First-principles data

Crystal, Space group, System, Functional, Result
Ti2NbVO8, "C222, #21", -, r²SCAN+rVV10, magnetic moment 0.2 μB/atom
Ti3WAl8, Amm2, "Mn substituting for Ti (site 2 of 3), 1 in 9", DFT-PBEsol, a 7.867 Å; lattice parameter b 3.881 Å; c lattice constant 11.96 Å; average distance from the dopant site to its 12 nearest neighbors 2.766 Å; lattice volume change on a per-atom basis -0.793 %
Th2Ag, -, "(101) film, roughly 9 Å in thickness, outermost Ag sites occupied by Zn", DFT-PBEsol, average nearest-neighbor distance 3.013 Å; thickness excluding van der Waals radii 7.109 Å; separation between a replacement atom and the closest atom in the rest of the thin film 2.845 Å
Ga2AlSb3, "Cm, #8", -, DFT-PBEsol, a 18.84 Å; lattice parameter b 4.343 Å; c lattice constant 8.687 Å; D_calc 5.105 g/cm3; average nearest-neighbor distance 2.651 Å; cell angle beta (conventional cell) 103.3 deg